Computed values

* NbSe4 (P4/mcc): r2SCAN volume per atom 23 Å3/atom
* Fe2O(BO3) (P21/c): the RPA on the spins' coupling (on r2SCAN+U's orbitals) RPA energy difference ΔE = E(AFM) − E(FM) -46 meV per magnetic atom
* In2SnSe(100) surface (I-42d): r2SCAN specific surface energy 0.5 J/m²
* MnRh2O4 (Fd-3m): HSE06 theoretical smallest direct gap 2.72 eV, theoretical band gap including spin-orbit coupling 2.70 eV